At the r²SCAN level, a Zn atom (bonded to 4 O; 3.69 Å from the defect) at interstitial H (charge -1; as a hydroxyl; nearest metals Zn at 2.2 Å, In at 2.6 Å, Ga at 2.6 Å, In at 2.7 Å and In at 2.8 Å) in amorphous InGaZnO4 cooled from the melt at 3 K/ps (remark: not checked against measurements; a learned potential made the glass; metals trap two of the electrons, and in HSE06 such forms are almost never as stable as charge +1; includes a lasting rearrangement of the glass; without the cell's charged background, about 0.2 eV higher per unit of positive charge; with the core hole its sign may differ) shows a Zn 1s BE shift (initial state only) vs. mean Zn BE of the defect-free film of 0.10 eV and a Zn 1s binding energy shift without final-state effects, relative to the same atom in the absence of the defect of -0.08 eV.